First-principles data

crystal & symmetry & theory & remark & result \\
\hline
Y$_{4}$PSe$_{2}$O & P2/m, monoclinic & MACE-MPA-0 (machine-learned potential) & - & Hill shear modulus 49.42 GPa; polycrystalline Young's modulus (Hill) 124.1 GPa; ν$_{VRH}$ 0.256; aggregate compressional wave velocity V$_{P}$ 5.249 km/s; transverse wave speed c$_{T}$ in a polycrystalline solid 3.006 km/s; Debye temperature (elastic) 358.8 K \\
NiPd$_{3}$ & Cmmm, orthorhombic & PET-OMat-S (machine-learned potential) & - & Hill shear modulus 53.71 GPa; polycrystalline Young's modulus (Hill) 145.1 GPa; ν$_{VRH}$ 0.351; aggregate compressional wave velocity V$_{P}$ 4.616 km/s; transverse wave speed c$_{T}$ in a polycrystalline solid 2.214 km/s; Debye temperature (elastic) 305.2 K \\
Cu$_{2}$Zn$_{2}$F$_{7}$ & C2/m, monoclinic & SevenNet-l3i5 (machine-learned potential) & doubtful: the cell is unstable against strain in DFT & Hill shear modulus 8.52 GPa; polycrystalline Young's modulus (Hill) 23.18 GPa; ν$_{VRH}$ 0.360; aggregate compressional wave velocity V$_{P}$ 3.103 km/s; transverse wave speed c$_{T}$ in a polycrystalline solid 1.452 km/s; Debye temperature (elastic) 199.1 K \\
BaCu$_{2}$Ga$_{5}$ & Immm, orthorhombic & SevenNet-0 (machine-learned potential) & - & Hill shear modulus 17.03 GPa; polycrystalline Young's modulus (Hill) 46.65 GPa; ν$_{VRH}$ 0.370; aggregate compressional wave velocity V$_{P}$ 3.523 km/s; transverse wave speed c$_{T}$ in a polycrystalline solid 1.602 km/s; Debye temperature (elastic) 200.9 K \\
Pt$_{3}$PdIn$_{2}$ & P4/mmm, tetragonal & PBEsol & doubtful: the cell is unstable against strain in DFT & Hill shear modulus 34.53 GPa; polycrystalline Young's modulus (Hill) 97.63 GPa; C11 199.8 GPa; C12 177.2 GPa; C13 180.7 GPa; C33 225.8 GPa \\
La$_{3}$In$_{2}$Ga & P$\bar{3}$m1, trigonal & MACE-MPA-0 (machine-learned potential) & - & Hill shear modulus 16.43 GPa; polycrystalline Young's modulus (Hill) 44.25 GPa; C11 77.88 GPa; C12 37.31 GPa; C13 27.67 GPa; C33 91.91 GPa \\
Ga5AlN2As4 & P3m1 & PET-MAD-S 1.6 (machine-learned potential) & - & Hill shear modulus 42.10 GPa; polycrystalline Young's modulus (Hill) 108.4 GPa; C11 133.3 GPa; C12 67.42 GPa; C13 43.77 GPa; C33 192.4 GPa \\
TiCoGe & P6$_{3}$mc, hexagonal & MACE-MPA-0 (machine-learned potential) & - & Hill shear modulus 62.98 GPa; polycrystalline Young's modulus (Hill) 167.1 GPa; ΔE (vs. P$\bar{6}$2m phase) -1.25 meV atom⁻¹; ν$_{VRH}$ 0.327; aggregate compressional wave velocity V$_{P}$ 5.897 km/s; transverse wave speed c$_{T}$ in a polycrystalline solid 2.993 km/s \\
ZrFeNi6 & P4/mmm & EAM (force field) & - & Hill shear modulus 62.48 GPa; polycrystalline Young's modulus (Hill) 166.1 GPa; C11 266.9 GPa; C12 71.85 GPa; C13 143.3 GPa; C33 209.1 GPa \\
KDyTe2 & R-3m & MACE-MPA-0 (machine-learned potential) & - & Hill shear modulus 17.06 GPa; polycrystalline Young's modulus (Hill) 42.82 GPa; C11 56.64 GPa; C12 15.67 GPa; C13 18.08 GPa; C33 45.76 GPa \\
K$_{2}$HgSiTe$_{4}$ & I$\bar{4}$2m, tetragonal & PBEsol & - & Hill shear modulus 8.82 GPa; polycrystalline Young's modulus (Hill) 22.96 GPa; C11 31.09 GPa; C12 13.79 GPa; C13 9.04 GPa \\
SmAlH$_{6}$ & R$\bar{3}$m, rhombohedral & PET-OMat-S (machine-learned potential) & - & Hill shear modulus 49.13 GPa; polycrystalline Young's modulus (Hill) 120.2 GPa; C11 140.2 GPa; C12 28.56 GPa; C13 23.93 GPa; C33 231.2 GPa \\
Zr$_{2}$CoNiSb$_{2}$ & P$\bar{4}$m2, tetragonal & MACE-MPA-0 (machine-learned potential) & - & Hill shear modulus 89.41 GPa; polycrystalline Young's modulus (Hill) 227.3 GPa; C11 283.3 GPa; C12 118.6 GPa; C13 96.69 GPa; C33 300.1 GPa \\
Ti$_{4}$Al$_{3}$ & P6/mmm, hexagonal & EAM (force field) & doubtful: it relaxed to a cell whose proportions differ from the given one's by over 8% & Hill shear modulus 43.84 GPa; polycrystalline Young's modulus (Hill) 117.5 GPa; C11 189.2 GPa; C12 86.63 GPa; C13 83.01 GPa; C33 220.0 GPa \\
Sr$_{2}$AlNbO$_{6}$ & Fm$\bar{3}$m, cubic & r2SCAN & - & Hill shear modulus 117.5 GPa; polycrystalline Young's modulus (Hill) 291.0 GPa; C11 321.9 GPa; C12 117.6 GPa; C44 129.0 GPa \\
AgHSe & Cc, monoclinic & PET-OMAD-S (machine-learned potential) & doubtful: the cell is unstable against strain in DFT & Hill shear modulus 8.19 GPa; polycrystalline Young's modulus (Hill) 22.34 GPa; ν$_{VRH}$ 0.364; aggregate compressional wave velocity V$_{P}$ 2.603 km/s; transverse wave speed c$_{T}$ in a polycrystalline solid 1.204 km/s; Debye temperature (elastic) 152.9 K \\